Computed values

CsAg3Br4 (Pm-3m); LDA (remark: doubtful: the cell and its end members may not have kept one structure); enthalpy of mixing ΔH_mix from the Fm3̄m end members AgBr and CsBr: 302.1 meV/atom
CsAgBr₂ (cesium silver bromide) (P4/mmm, No. 123); LDA (remark: doubtful: the cell and its end members may not have kept one structure); enthalpy of mixing ΔH_mix from the Fm3̄m end members AgBr and CsBr: 327.3 meV/atom